Calculated properties

Formula & Symmetry & Theory & Formation energy [eV per atom] \\
\hline
AgAu₂BaSi & P4/mmm & r2SCAN & -0.4 \\
CaCu₈Sb₄ & I4/m & r2SCAN & -0.1 \\